1. LaRuAl<sub>4</sub>Ge<sub>2</sub> (P4/mmm): DFT-r2SCAN ratio of absorption cross-section to particle volume for a small sphere suspended in water at wavelengths of 400 to 700 nm 13 μm²/μm³, ratio of absorption cross-section to particle volume for a small sphere suspended in water at wavelengths of 700 to 1350 nm 4.3 μm²/μm³
2. YZnSn<sub>2</sub> (P4/nmm): DFT-r2SCAN per-atom electron population of the occupied Sn(5p) states 2.9, normalized first moment of the occupied Sn 5p projected density of states about E<sub>F</sub> -2.69 eV
3. Zr<sub>2</sub>InB<sub>2</sub> (Cmmm): DFT-r2SCAN formation energy from the elements -0.74 eV/atom
4. Sc<sub>2</sub>CoGa<sub>8</sub> (P4/mmm): DFT-r2SCAN ⟨ε<sub>2</sub>^inter⟩ (800–2500 nm) 36